We ran HSE06 with spin–orbit coupling on a GaP₀.₅As₀.₅/Zn₀.₇₅Mg₀.₂₅S₀.₂₅Se₀.₇₅ heterostructure, pseudomorphic on Ge(110) (remark: this method failed a lab check: barrier for electrons) and found that its electron barrier from GaP0.5As0.5 into Zn0.75Mg0.25S0.25Se0.75 is -0.0626 eV.

When an Al₀.₅Ga₀.₅As₀.₈₇₅Sb₀.₁₂₅/In₀.₅Ga₀.₅As₀.₆₂₅P₀.₃₇₅ heterostructure, pseudomorphic on GaAs(001) is calculated with HSE06 with spin–orbit coupling, the electron barrier from Al₀.₅Ga₀.₅As₀.₈₇₅Sb₀.₁₂₅ into In₀.₅Ga₀.₅As₀.₆₂₅P₀.₃₇₅ is -0.486 eV, the hole barrier from Al₀.₅Ga₀.₅As₀.₈₇₅Sb₀.₁₂₅ into In₀.₅Ga₀.₅As₀.₆₂₅P₀.₃₇₅ is 0.00862 eV, the calculated energy gap of Al₀.₅Ga₀.₅As₀.₈₇₅Sb₀.₁₂₅ is 1.66 eV and the calculated energy gap of In₀.₅Ga₀.₅As₀.₆₂₅P₀.₃₇₅ is 1.18 eV.

We ran a dielectric-dependent hybrid with spin–orbit coupling on a β-In₀.₅Al₁.₅O₃/β-Ga₀.₅Al₁.₅O₃ heterostructure, pseudomorphic on β-Al₀.₅Ga₁.₅O₃(2̄01) and found that its electron barrier from β-In0.5Al1.5O3 into β-Ga0.5Al1.5O3 is 0.281 eV, its calculated energy gap of β-In0.5Al1.5O3 is 6.10 eV and its calculated energy gap of β-Ga0.5Al1.5O3 is 6.79 eV.

We ran HSE06 with spin–orbit coupling on Al0.875Ga0.125N/AlN on Al0.375Ga0.625N(10−10) and found that its electron barrier from Al₀.₈₇₅Ga₀.₁₂₅N into AlN is 0.211 eV, its calculated energy gap of Al₀.₈₇₅Ga₀.₁₂₅N is 5.02 eV and its calculated energy gap of AlN is 5.37 eV.

When In0.1875Ga0.8125As0.6875Sb0.3125/AlAs0.375Sb0.625 on InP(001) is calculated with HSE06 with spin–orbit coupling, the electron barrier from In₀.₁₈₇₅Ga₀.₈₁₂₅As₀.₆₈₇₅Sb₀.₃₁₂₅ into AlAs₀.₃₇₅Sb₀.₆₂₅ is 0.662 eV, the hole barrier from In₀.₁₈₇₅Ga₀.₈₁₂₅As₀.₆₈₇₅Sb₀.₃₁₂₅ into AlAs₀.₃₇₅Sb₀.₆₂₅ is 0.182 eV, the calculated energy gap of In₀.₁₈₇₅Ga₀.₈₁₂₅As₀.₆₈₇₅Sb₀.₃₁₂₅ is 0.569 eV and the calculated energy gap of AlAs₀.₃₇₅Sb₀.₆₂₅ is 1.41 eV.

When GaP0.375Sb0.625/InP on In0.0625Ga0.9375As(110) is calculated with HSE06 with spin–orbit coupling, the electron barrier from GaP₀.₃₇₅Sb₀.₆₂₅ into InP is -0.124 eV, the hole barrier from GaP₀.₃₇₅Sb₀.₆₂₅ into InP is 0.795 eV, the calculated energy gap of GaP₀.₃₇₅Sb₀.₆₂₅ is 0.714 eV and the calculated energy gap of InP is 1.39 eV.

When a β-Ga1.5Al0.5O3/β-Ga0.5Al1.5O3 heterostructure, pseudomorphic on β-Ga1.5Al0.5O3(2̄01) is calculated with a dielectric-dependent hybrid with spin–orbit coupling, the electron barrier from β-Ga1.5Al0.5O3 into β-Ga0.5Al1.5O3 is 0.887 eV, the calculated energy gap of β-Ga1.5Al0.5O3 is 5.55 eV and the calculated energy gap of β-Ga0.5Al1.5O3 is 6.79 eV.

When In0.5Al0.125Ga0.375As/In0.3125Al0.6875As0.875Sb0.125 on InP(001) is calculated with HSE06 with spin–orbit coupling, the electron barrier from In₀.₅Al₀.₁₂₅Ga₀.₃₇₅As into In₀.₃₁₂₅Al₀.₆₈₇₅As₀.₈₇₅Sb₀.₁₂₅ is 0.637 eV, the hole barrier from In₀.₅Al₀.₁₂₅Ga₀.₃₇₅As into In₀.₃₁₂₅Al₀.₆₈₇₅As₀.₈₇₅Sb₀.₁₂₅ is 0.0729 eV, the calculated energy gap of In₀.₅Al₀.₁₂₅Ga₀.₃₇₅As is 0.825 eV and the calculated energy gap of In₀.₃₁₂₅Al₀.₆₈₇₅As₀.₈₇₅Sb₀.₁₂₅ is 1.53 eV.

We ran HSE06 with spin–orbit coupling on a GaSb/In₀.₁₈₇₅Al₀.₇₅Ga₀.₀₆₂₅As₀.₈₁₂₅Sb₀.₁₈₇₅ heterostructure, pseudomorphic on AlAs₀.₅₅Sb₀.₄₅(001) and found that its electron barrier from GaSb into In₀.₁₈₇₅Al₀.₇₅Ga₀.₀₆₂₅As₀.₈₁₂₅Sb₀.₁₈₇₅ is -0.0347 eV, its hole barrier from GaSb into In₀.₁₈₇₅Al₀.₇₅Ga₀.₀₆₂₅As₀.₈₁₂₅Sb₀.₁₈₇₅ is 1.04 eV, its calculated energy gap of GaSb is 0.650 eV and its calculated energy gap of In₀.₁₈₇₅Al₀.₇₅Ga₀.₀₆₂₅As₀.₈₁₂₅Sb₀.₁₈₇₅ is 1.66 eV.

When an InAs/Al₀.₂₅Ga₀.₇₅As₀.₃₇₅Sb₀.₆₂₅ heterostructure, pseudomorphic on AlAs₀.₂₅Sb₀.₇₅(001) is calculated with HSE06 with spin–orbit coupling, the electron barrier from InAs into Al₀.₂₅Ga₀.₇₅As₀.₃₇₅Sb₀.₆₂₅ is 0.766 eV, the hole barrier from InAs into Al₀.₂₅Ga₀.₇₅As₀.₃₇₅Sb₀.₆₂₅ is -0.321 eV, the calculated energy gap of InAs is 0.307 eV and the calculated energy gap of Al₀.₂₅Ga₀.₇₅As₀.₃₇₅Sb₀.₆₂₅ is 0.752 eV.

When a Zn₀.₄₃₇₅Hg₀.₅₆₂₅Te/MgTe₀.₇₅Se₀.₂₅ heterostructure, pseudomorphic on CdTe(001) is calculated with HSE06 with spin–orbit coupling, the electron barrier from Zn0.4375Hg0.5625Te into MgTe0.75Se0.25 is 1.28 eV, the hole barrier from Zn0.4375Hg0.5625Te into MgTe0.75Se0.25 is 1.01 eV, the calculated energy gap of Zn0.4375Hg0.5625Te is 0.402 eV and the calculated energy gap of MgTe0.75Se0.25 is 2.69 eV.

When In0.6875Ga0.3125As/AlAs0.625Sb0.375 on In0.75Al0.25As(001) is calculated with HSE06 with spin–orbit coupling, the electron barrier from In₀.₆₈₇₅Ga₀.₃₁₂₅As into AlAs₀.₆₂₅Sb₀.₃₇₅ is 0.946 eV, the hole barrier from In₀.₆₈₇₅Ga₀.₃₁₂₅As into AlAs₀.₆₂₅Sb₀.₃₇₅ is 0.0541 eV, the calculated energy gap of In₀.₆₈₇₅Ga₀.₃₁₂₅As is 0.405 eV and the calculated energy gap of AlAs₀.₆₂₅Sb₀.₃₇₅ is 1.41 eV.

We ran HSE06 with spin–orbit coupling on CdSe/ZnSe0.125Te0.875 on Zn0.125Cd0.875Se(001) and found that its electron barrier from CdSe into ZnSe₀.₁₂₅Te₀.₈₇₅ is 1.22 eV, its hole barrier from CdSe into ZnSe₀.₁₂₅Te₀.₈₇₅ is -0.730 eV, its calculated energy gap of CdSe is 1.37 eV and its calculated energy gap of ZnSe₀.₁₂₅Te₀.₈₇₅ is 1.87 eV.

When a PbGeO₃/PbTiO₃ heterostructure, pseudomorphic on CaTiO₃(001) is calculated with a dielectric-dependent hybrid with spin–orbit coupling (remark: this method failed a lab check: barrier for electrons), the electron barrier from PbGeO₃ into PbTiO₃ is 1.79 eV.

We ran HSE06 with spin–orbit coupling on a Ga₀.₆₈₇₅In₀.₃₁₂₅As/AlSb₀.₂₅As₀.₇₅ heterostructure, pseudomorphic on In₀.₂₅Al₀.₇₅As(001) and found that its electron barrier from Ga0.6875In0.3125As into AlSb0.25As0.75 is 0.603 eV, its hole barrier from Ga0.6875In0.3125As into AlSb0.25As0.75 is 0.208 eV, its calculated energy gap of Ga0.6875In0.3125As is 0.801 eV and its calculated energy gap of AlSb0.25As0.75 is 1.61 eV.

We ran HSE06 with spin–orbit coupling on a Ga₀.₂₅In₀.₇₅As/Al₀.₉₃₇₅Ga₀.₀₆₂₅As₀.₃₁₂₅Sb₀.₆₈₇₅ heterostructure, pseudomorphic on AlAs₀.₂₅Sb₀.₇₅(001) and found that its electron barrier from Ga0.25In0.75As into Al0.9375Ga0.0625As0.3125Sb0.6875 is 1.22 eV, its hole barrier from Ga0.25In0.75As into Al0.9375Ga0.0625As0.3125Sb0.6875 is -0.0873 eV, its calculated energy gap of Ga0.25In0.75As is 0.319 eV and its calculated energy gap of Al₀.₉₃₇₅Ga₀.₀₆₂₅As₀.₃₁₂₅Sb₀.₆₈₇₅ is 1.46 eV.

When a Ga₀.₃₁₂₅In₀.₆₈₇₅As/GaSb₀.₃₇₅As₀.₆₂₅ heterostructure, pseudomorphic on In₀.₆₂₅Al₀.₃₇₅As(001) is calculated with HSE06 with spin–orbit coupling, the electron barrier from Ga0.3125In0.6875As into GaSb0.375As0.625 is 0.425 eV, the hole barrier from Ga0.3125In0.6875As into GaSb0.375As0.625 is -0.344 eV, the calculated energy gap of Ga0.3125In0.6875As is 0.464 eV and the calculated energy gap of GaSb0.375As0.625 is 0.545 eV.

We ran HSE06 with spin–orbit coupling on an In₀.₂₅Ga₀.₇₅As₀.₆₈₇₅Sb₀.₃₁₂₅/Al₀.₅₆₂₅Ga₀.₄₃₇₅As₀.₃₇₅Sb₀.₆₂₅ heterostructure, pseudomorphic on InP(001) and found that its electron barrier from In₀.₂₅Ga₀.₇₅As₀.₆₈₇₅Sb₀.₃₁₂₅ into Al₀.₅₆₂₅Ga₀.₄₃₇₅As₀.₃₇₅Sb₀.₆₂₅ is 0.780 eV, its hole barrier from In₀.₂₅Ga₀.₇₅As₀.₆₈₇₅Sb₀.₃₁₂₅ into Al₀.₅₆₂₅Ga₀.₄₃₇₅As₀.₃₇₅Sb₀.₆₂₅ is 0.0394 eV, its calculated energy gap of In₀.₂₅Ga₀.₇₅As₀.₆₈₇₅Sb₀.₃₁₂₅ is 0.550 eV and its calculated energy gap of Al₀.₅₆₂₅Ga₀.₄₃₇₅As₀.₃₇₅Sb₀.₆₂₅ is 1.37 eV.

We ran HSE06 with spin–orbit coupling on a Ga₀.₁₈₇₅In₀.₈₁₂₅As/In₀.₂₅Al₀.₇₅As₀.₇₅Sb₀.₂₅ heterostructure, pseudomorphic on InAs(001) and found that its electron barrier from Ga0.1875In0.8125As into In0.25Al0.75As0.75Sb0.25 is 0.955 eV, its hole barrier from Ga0.1875In0.8125As into In0.25Al0.75As0.75Sb0.25 is 0.0167 eV, its calculated energy gap of Ga0.1875In0.8125As is 0.262 eV and its calculated energy gap of In₀.₂₅Al₀.₇₅As₀.₇₅Sb₀.₂₅ is 1.23 eV.

We ran a dielectric-dependent hybrid with spin–orbit coupling on NaSbO3/PbTiO3 on SrTiO3(001) (remark: this method failed a lab check: barrier for electrons) and found that its electron barrier from NaSbO₃ into PbTiO₃ is 1.06 eV.

When a Sn₀.₁₂₅Ge₀.₈₇₅/Si heterostructure, pseudomorphic on Si₀.₃₇₅Ge₀.₆₂₅(001) is calculated with HSE06 with spin–orbit coupling, the electron barrier from Sn0.125Ge0.875 into Si is -0.585 eV, the hole barrier from Sn0.125Ge0.875 into Si is 0.976 eV and the calculated energy gap of Si is 0.711 eV.

We ran HSE06 with spin–orbit coupling on an Al₀.₀₆₂₅Ga₀.₉₃₇₅As₀.₅Sb₀.₅/Al₀.₀₆₂₅In₀.₉₃₇₅As heterostructure, pseudomorphic on InP(110) and found that its electron barrier from Al0.0625Ga0.9375As0.5Sb0.5 into Al0.0625In0.9375As is -0.526 eV, its hole barrier from Al0.0625Ga0.9375As0.5Sb0.5 into Al0.0625In0.9375As is 0.212 eV, its calculated energy gap of Al₀.₀₆₂₅Ga₀.₉₃₇₅As₀.₅Sb₀.₅ is 0.810 eV and its calculated energy gap of Al0.0625In0.9375As is 0.496 eV.

We ran HSE06 with spin–orbit coupling on an In₀.₂₅Ga₀.₇₅As₀.₆₈₇₅Sb₀.₃₁₂₅/Al₀.₅Ga₀.₅As₀.₃₁₂₅Sb₀.₆₈₇₅ heterostructure, pseudomorphic on InP(001) and found that its electron barrier from In₀.₂₅Ga₀.₇₅As₀.₆₈₇₅Sb₀.₃₁₂₅ into Al₀.₅Ga₀.₅As₀.₃₁₂₅Sb₀.₆₈₇₅ is 0.751 eV, its hole barrier from In₀.₂₅Ga₀.₇₅As₀.₆₈₇₅Sb₀.₃₁₂₅ into Al₀.₅Ga₀.₅As₀.₃₁₂₅Sb₀.₆₈₇₅ is -0.0415 eV, its calculated energy gap of In₀.₂₅Ga₀.₇₅As₀.₆₈₇₅Sb₀.₃₁₂₅ is 0.550 eV and its calculated energy gap of Al₀.₅Ga₀.₅As₀.₃₁₂₅Sb₀.₆₈₇₅ is 1.26 eV.

When Si/Si0.1875Ge0.8125 on Si0.75Ge0.25(001) is calculated with HSE06 with spin–orbit coupling, the electron barrier from Si into Si₀.₁₈₇₅Ge₀.₈₁₂₅ is 0.455 eV, the hole barrier from Si into Si₀.₁₈₇₅Ge₀.₈₁₂₅ is -0.725 eV, the calculated energy gap of Si is 0.961 eV and the calculated energy gap of Si₀.₁₈₇₅Ge₀.₈₁₂₅ is 0.692 eV.

We ran HSE06 with spin–orbit coupling on InAs/In0.5Al0.5As on InAs0.625P0.375(001) and found that its electron barrier from InAs into In₀.₅Al₀.₅As is 0.647 eV, its hole barrier from InAs into In₀.₅Al₀.₅As is 0.229 eV, its calculated energy gap of InAs is 0.312 eV and its calculated energy gap of In₀.₅Al₀.₅As is 1.19 eV.

When a Ga₀.₆₈₇₅In₀.₃₁₂₅Sb/Al₀.₇₅In₀.₂₅Sb heterostructure, pseudomorphic on In₀.₁₂₅Al₀.₈₇₅Sb(001) is calculated with HSE06 with spin–orbit coupling, the electron barrier from Ga0.6875In0.3125Sb into Al0.75In0.25Sb is 0.774 eV, the hole barrier from Ga0.6875In0.3125Sb into Al0.75In0.25Sb is 0.335 eV, the calculated energy gap of Ga0.6875In0.3125Sb is 0.299 eV and the calculated energy gap of Al0.75In0.25Sb is 1.41 eV.

When a ZnSe/Zn₀.₉₃₇₅Hg₀.₀₆₂₅Se heterostructure, pseudomorphic on GaAs(001) is calculated with HSE06 with spin–orbit coupling, the electron barrier from ZnSe into Zn0.9375Hg0.0625Se is -0.170 eV, the hole barrier from ZnSe into Zn0.9375Hg0.0625Se is -0.0750 eV, the calculated energy gap of ZnSe is 2.32 eV and the calculated energy gap of Zn0.9375Hg0.0625Se is 2.07 eV.

When an Al₀.₃₁₂₅In₀.₆₈₇₅As/Al₀.₅₆₂₅In₀.₄₃₇₅Sb heterostructure, pseudomorphic on GaSb(110) is calculated with HSE06 with spin–orbit coupling, the electron barrier from Al0.3125In0.6875As into Al0.5625In0.4375Sb is 0.886 eV, the hole barrier from Al0.3125In0.6875As into Al0.5625In0.4375Sb is -0.647 eV, the calculated energy gap of Al0.3125In0.6875As is 0.580 eV and the calculated energy gap of Al0.5625In0.4375Sb is 0.819 eV.

When a ZnTe/MgTe heterostructure, pseudomorphic on Zn₀.₅Cd₀.₅Te(001) is calculated with HSE06 with spin–orbit coupling, the electron barrier from ZnTe into MgTe is 0.477 eV, the hole barrier from ZnTe into MgTe is 0.833 eV, the calculated energy gap of ZnTe is 1.71 eV and the calculated energy gap of MgTe is 3.02 eV.

When a Zn₀.₅₆₂₅Hg₀.₄₃₇₅Te/Cd₀.₈₇₅Mg₀.₁₂₅Se₀.₃₇₅Te₀.₆₂₅ heterostructure, pseudomorphic on CdTe(001) is calculated with HSE06 with spin–orbit coupling, the electron barrier from Zn0.5625Hg0.4375Te into Cd0.875Mg0.125Se0.375Te0.625 is 0.142 eV, the hole barrier from Zn0.5625Hg0.4375Te into Cd0.875Mg0.125Se0.375Te0.625 is 0.488 eV, the calculated energy gap of Zn0.5625Hg0.4375Te is 0.604 eV and the calculated energy gap of Cd₀.₈₇₅Mg₀.₁₂₅Se₀.₃₇₅Te₀.₆₂₅ is 1.23 eV.

When In0.1875Al0.8125As/In0.0625Al0.0625Ga0.875Sb on In0.625Al0.375As(001) is calculated with HSE06 with spin–orbit coupling, the electron barrier from In₀.₁₈₇₅Al₀.₈₁₂₅As into In₀.₀₆₂₅Al₀.₀₆₂₅Ga₀.₈₇₅Sb is 0.131 eV, the hole barrier from In₀.₁₈₇₅Al₀.₈₁₂₅As into In₀.₀₆₂₅Al₀.₀₆₂₅Ga₀.₈₇₅Sb is -1.15 eV, the calculated energy gap of In₀.₁₈₇₅Al₀.₈₁₂₅As is 1.68 eV and the calculated energy gap of In₀.₀₆₂₅Al₀.₀₆₂₅Ga₀.₈₇₅Sb is 0.669 eV.

When an In₀.₁₂₅Ga₀.₈₇₅As₀.₆₂₅Sb₀.₃₇₅/GaSb₀.₅₆₂₅As₀.₄₃₇₅ heterostructure, pseudomorphic on InP(001) is calculated with HSE06 with spin–orbit coupling, the electron barrier from In0.125Ga0.875As0.625Sb0.375 into GaSb0.5625As0.4375 is 0.190 eV, the hole barrier from In0.125Ga0.875As0.625Sb0.375 into GaSb0.5625As0.4375 is -0.0933 eV, the calculated energy gap of In₀.₁₂₅Ga₀.₈₇₅As₀.₆₂₅Sb₀.₃₇₅ is 0.596 eV and the calculated energy gap of GaSb0.5625As0.4375 is 0.693 eV.